Calculated properties

compound  system  theory  remark  mean initial-state 1s binding energy of the 23 In atoms bound to 5 O minus that of all In atoms [eV]  mean initial-state 1s binding energy of the 24 In atoms bound to 6 O minus that of all In atoms [eV]
amorphous indium-zinc oxide (2:1 In:Zn)  48 In atoms, defect-free, quenched sample 3  r²SCAN  not checked against measurements; a learned potential made the glass  0.09  -0.10